Rb$_{2}$H$_{2}$Te (C2/c) by r2SCAN+rVV10 => quadrupole coupling size (H) 0.213 MHz, highest NQR line (H) 0.160 MHz, field gradient Vzz (Te) -0.82 ×10²¹ V/m², field gradient's asymmetry (Te) 0.15
C$_{9}$H$_{11}$Cl$_{3}$N$_{2}$O$_{5}$ (P$\bar{1}$) by r2SCAN+rVV10 => mean electron mass 30.00 electron masses
BaNi$_{2}$Si (Pmmn) by DFT-r2SCAN => bulk modulus 70 GPa
Ta$_{2}$Nb$_{5}$ (R$\bar{3}$m) by DFT-r2SCAN => mean interband ε2 from 800 to 2500 nm 12
ZrPd$_{3}$ (Pm$\bar{3}$m) by DFT-r2SCAN => colour CIELAB (L*) 84, colour CIELAB (a*) -1, colour CIELAB (b*) -5, colour CIELAB (C*) 5
PtSi2 (Pnnm) by DFT-r2SCAN => field gradient Vzz (Si) 4.25 ×10²¹ V/m², field gradient's asymmetry (Si) 0.45
La$_{4}$SbAsS$_{2}$ (P2/m) by r2SCAN+rVV10 => states at the Fermi level 0.40 per eV per atom
HfTiAs$_{2}$Te$_{2}$ (Imm2) by DFT-r2SCAN => absorption of a small sphere in water (400 to 700 nm) 11 μm²/μm³, absorption of a small sphere in water (700 to 1350 nm) 4.1 μm²/μm³
Ba$_{8}$SrGa$_{2}$ (C2/m) by DFT-r2SCAN => net moment 0.15 μB per atom
CsLi$_{2}$BaBr$_{5}$ (P4/mmm) by r2SCAN+rVV10 => electron density of states mass 0.79 m_e, effective density of conduction states at 300 K 1.8e+19 per cm³, distance to the next conduction band 0.51 eV, hole mass 1.7 m_e, hole density of states mass 5.3 m_e, effective density of valence states at 300 K 3.1e+20 per cm³
BaAg$_{3}$F$_{6}$ (Cmmm) by DFT-r2SCAN => nearest neighbours (Ag–F) 2.10 Å, nearest neighbours (Ba–F) 2.60 Å
KSrFeBr5 (C2/c) by r2SCAN+U+rVV10 => nearest neighbours (Fe–Br) 2.46 Å, nearest neighbours (Sr–Br) 2.92 Å, nearest neighbours (K–Br) 3.18 Å
BaMg$_{9}$Pd$_{3}$ (C2/m) by DFT-r2SCAN => shear modulus 19.2 GPa, Young's modulus 51.1 GPa, Poisson ratio 0.33, density 4.03 g/cm³, hydrostatic bulk modulus 48.9 GPa, universal anisotropy index 1.9
K5ReO6 (C2/m) by DFT-r2SCAN => bulk modulus 44 GPa
BaLaPt$_{2}$As$_{2}$ (P$\bar{3}$m1) by DFT-r2SCAN => interband ε2 (0.5 eV) 12, interband ε2 (0.75 eV) 15, interband ε2 (1 eV) 21, interband ε2 (1.25 eV) 20, interband ε2 (1.5 eV) 18, interband ε2 (2 eV) 8.2
C$_{14}$H$_{12}$N$_{4}$PbS$_{2}$ (Pc) by r2SCAN+rVV10 => elastic constant (C11) 15.9 GPa, elastic constant (C12) 11.2 GPa, elastic constant (C13) 9.7 GPa, elastic constant (C22) 19.5 GPa, elastic constant (C23) 11.5 GPa, elastic constant (C33) 41.4 GPa
NaLi$_{3}$Mg$_{4}$F$_{12}$ (Im$\bar{3}$) by DFT-r2SCAN => mean Bader basin volume (Na) 8.5 Å³, mean Bader basin volume (Li) 3.3 Å³, mean Bader basin volume (Mg) 4.3 Å³, mean Bader basin volume (F) 14.1 Å³
Ag$_{5}$Cl$_{2}$F$_{3}$ (C2/m) by DFT-r2SCAN => hole mass (along b) 1.3 m_e, hole mass (at 24° from the normal to the ab plane) 2.0 m_e, hole mass (at 2° from [10−1]) 3.8 m_e
Sr$_{3}$NbAs$_{4}$ (Pnma) by r2SCAN+rVV10 => mean Bader charge (Sr) 1.43 e, mean Bader charge (Nb) 1.19 e, mean Bader charge (As) -1.37 e
ErReB$_{4}$ (Pbam) by DFT-r2SCAN => mean Bader charge (Er) 1.71 e, mean Bader charge (Re) 0.34 e, mean Bader charge (B) -0.51 e
CaPdZnSi$_{2}$ (I$\bar{4}$m2) by DFT-r2SCAN => nearest neighbours (Si–Si) 2.34 Å, nearest neighbours (Pd–Si) 2.48 Å, nearest neighbours (Zn–Si) 2.48 Å, nearest neighbours (Ca–Si) 3.13 Å
C12H25Cl3CuN4 (R3) by r2SCAN+rVV10 => electrons per atom (filled shells, C 2p) 2.9, band centre from the valence band top (filled shells, C 2p) -5.69 eV, electrons per atom (filled shells, Cl 3p) 5.7, band centre from the valence band top (filled shells, Cl 3p) -1.61 eV
YNbB$_{3}$ (P2$_{1}$/m) by DFT-r2SCAN => elastic constant (C44) 158 GPa, elastic constant (C55) 130 GPa, elastic constant (C66) 180 GPa, elastic constant (C15) -21.0 GPa, elastic constant (C25) 13.0 GPa, elastic constant (C35) 39.2 GPa
CaMgAu$_{2}$Ga$_{2}$ (P$\bar{3}$m1) by DFT-r2SCAN => elastic constant (C11) 160 GPa, elastic constant (C12) 83.6 GPa, elastic constant (C13) 34.9 GPa, elastic constant (C33) 84.5 GPa, elastic constant (C44) 24.9 GPa, elastic constant (C14) 4.7 GPa